Calculated properties

[r²SCAN+rVV10] YNi2 (100) deposited on TiW (100) [bcc (100)]: work of separation W_sep = 3.87 J/m2, minimum atom–atom distance between film and substrate = 2.27 Å, Φ(YNi2) − Φ(TiW) = 0.15 eV
[r²SCAN+rVV10] PbSe (110) deposited on As2Te3 (201): work of separation W_sep = 0.37 J/m2, minimum atom–atom distance between film and substrate = 3.24 Å, interface dipole potential step ΔV = 0.12 eV
[r²SCAN+rVV10] I-42d AgAlS2(101) on Pm-3m SrZrO3(100): work of separation W_sep = 1.52 J/m2, minimum atom–atom distance between film and substrate = 1.76 Å, interface dipole potential step ΔV = 2.44 eV
[r²SCAN+rVV10] P4mm BaTiO3(100) on C2/m As2Te3(100): work of separation W_sep = 0.31 J/m2, minimum atom–atom distance between film and substrate = 2.87 Å, interface dipole potential step ΔV = 0.51 eV
[r²SCAN+rVV10] YOF (0001) deposited on BaF2 (111): work of separation W_sep = 0.52 J/m2, minimum atom–atom distance between film and substrate = 2.22 Å, interface dipole potential step ΔV = 0.68 eV
[r²SCAN+rVV10] P-4m2 CdZnTe2(100) [zincblende (110)] on P-4m2 HgCdTe2(112) [zincblende (110)], fit 4: ideal work of separation = 0.72 J/m2, d_min across the interface = 2.64 Å, interfacial dipole shift = 0.15 eV
[r²SCAN+rVV10] LaGa2 (0001) deposited on YGa2 (0001): work of separation W_sep = 3.59 J/m2, minimum atom–atom distance between film and substrate = 3.14 Å, Φ(LaGa2) − Φ(YGa2) = 0.71 eV
[r²SCAN+rVV10] F-43m GaAs(110) on P-1 Ca2V2O7(001): work of separation W_sep = 0.42 J/m2, minimum atom–atom distance between film and substrate = 1.94 Å, interface dipole potential step ΔV = 0.95 eV